DFT results

Formula  Space group  Case  Theory  Remark  Density of states within about 0.4 eV of the Fermi energy [states/eV per atom]
Ti4Al  C2/c  Sn substituting for Al, 1 in 6  DFT (PBEsol)  doubtful: the average over energy may be far from the value at the Fermi level itself, and can even change the other way  1.272
orthorhombic BaLa3In2  Pmc2_1  -  HSE06 hybrid DFT  -  0.769
tetragonal MgMo2Si2  P4/mbm  neutral oxygen interstitial (O_i), 30-atom cell  HSE06 hybrid DFT  -  0.167
Heusler TiCu2Al  -  tantalum substituting for titanium (Ta_Ti), 1 in 8  HSE06 hybrid DFT  -  0.325
CaMgIn  P31m  -  BLYP  -  0.607
hexagonal VS2  P6_3mc  -  DFT-LDA  -  0.621
Ca3Ni4Si4  I-43m  neutral Si-on-Ni antisite, 33-atom cell  HSE06 hybrid DFT  -  0.344
hexagonal Ta2MoN3  P-6m2  arsenic substituting for nitrogen (As_N) (next to 6 Ta), 1 in 12  vdW-DF-C09  -  0.335